First-principles data

compound  symmetry  functional  result
TiRuAs  Ima2  DFT (r2SCAN)  average volume per atom 15 A^3/atom
orthorhombic distrontium germanide(100)  -  DFT (r2SCAN)  surface energy σ 0.6 J/m^2
Sc2Ti3Si4(031)  Pnma, #62  DFT (r2SCAN)  surface energy σ 1.9 J/m^2
tetragonal SiS2  I-42d  DFT (r2SCAN)  magnetic moment per atom 0.0 μB per atom
FeSi-type TcSi  -  DFT (r2SCAN)  modulus of elasticity in shear 108 GPa; Young's modulus E 282 GPa
Na6OTe2  Fm-3m  hybrid DFT (HSE06)  calculated lowest direct bandgap 1.68 eV
Nb4CoPt3  Pmm2, #25  DFT (r2SCAN)  E_f -0.5 eV atom⁻¹
MnFeAl  P4/nmm  DFT (r2SCAN)  average volume per atom 13 A^3/atom
SrMn2F6  Pbcn, #60  r2SCAN+U  average volume per atom 14 A^3/atom
Cd2MnTe3  P3m1, #156  derived from the RPA on the spins' coupling (on r2SCAN+U's orbitals)  RPA energy of the ferromagnetic state relative to the most stable antiparallel order 14 meV per magnetic atom
CuHg2BS4  I-4, #82  AFQMC on cohesion (with the RPA's size correction)  AFQMC atomization energy per atom 3.17 eV atom⁻¹; fraction of the cohesive energy due to electron correlation 50 %
Nb3Al2(105)  I4/mmm, #139  DFT (r2SCAN)  electron work function 4.4 eV